According to r²SCAN, a trigonal CsKCd2P2(11-20) slab in P-3m1, #164 (6.6 Å thick film) has an electron affinity χ of 2.92 eV.